Crystal  Space group  System  Theory  Remark  γ_surf [J/m2]
Mn₄FeCo₃  Immm, no. 71  (015) slab  r²SCAN  -  2.27
LaCuAs₂  P4/nmm, no. 129  (111) slab  r²SCAN+rVV10  -  1.16
Ti₄Fe₃Co  R-3m, no. 166  (11-20) slab  r²SCAN  -  2.35
Sr2PdO3  Pmm2  (010) surface  r²SCAN+rVV10  -  0.86
LaMg₂Zn₄  I4/mmm, no. 139  (103) slab  r²SCAN  -  0.91
Fe3Al2Si3  P-4n2  (001) surface  r²SCAN  -  2.07
ZrGeAs  P4/nmm, no. 129  (001) slab  r²SCAN  -  0.77
Na₂Ba₃Ca₅B₆N₁₂  P2/m, no. 10  (010) slab  r²SCAN  may be polar  1.21
Bi₃Pd₃O₁₁  Pn-3, no. 201  (100) slab  r²SCAN  -  1.11
MgZnO₂  Pmmn, no. 59  (100) slab  r²SCAN  -  0.96
PtIrO₄  Cmmm, no. 65  (110) slab  r²SCAN  -  1.64
NaYSiO4  Pnma  (010) surface  r²SCAN  -  1.01
Ca₃AlO  Pm-3m, no. 221  (110) slab  r²SCAN  -  0.87
Pd₂AuIn  I4/mmm, no. 139  (100) slab  r²SCAN  -  1.26
Mn3Co  P4/mmm  (101) surface  r²SCAN  -  2.17
ZrTi₃O₈  C222, no. 21  (111) slab  r²SCAN  -  0.80
KGd₂H₂S₂  I4/mmm, no. 139  (001) slab, terminated at a different atomic plane  r²SCAN  -  0.46
Ba3GaN3  C2/m  (100) surface  r²SCAN  -  0.55
CuAsTe  Pnma, no. 62  (201) slab  r²SCAN+rVV10  perhaps lowered by a distortion  0.52
HgCdSeS  R3m  (11-20) surface  r²SCAN+rVV10  -  0.41
Ti₃Ge  I-4, no. 82  (110) slab  r²SCAN  -  1.77
Mg₂SnSiP₄  I-4, no. 82  (101) slab  r²SCAN+rVV10  -  1.05
TbGa₃  P6₃/mmc, no. 194  (10-10) slab  r²SCAN  -  1.03
LiCaB₉  C2/m, no. 12  (20-1) slab  r²SCAN  -  2.27
InAlCl₄  Pnma, no. 62  (101) slab  r²SCAN  perhaps lowered by a distortion  0.08
Cd₂Nb₂O₇ (cadmium niobate)  I4₁md, no. 109  (112) slab  r²SCAN  -  1.10
CuMgBe₂AlO₅  R3m, no. 160  (11-20) slab  r²SCAN  -  1.05
Zr19Te20  Pm  (101) surface  r²SCAN  -  1.01
Zn₁₀InGa₃O₁₆  P2/m, no. 10  (001) slab  r²SCAN  -  0.32
Sc3N2H3  R-3m  (0001) surface  r²SCAN  -  0.74
ScTi₅N₄  Pmmm, no. 47  (010) slab  r²SCAN  -  2.18
Al2SiSe  Pna21  (120) surface  r²SCAN  -  0.71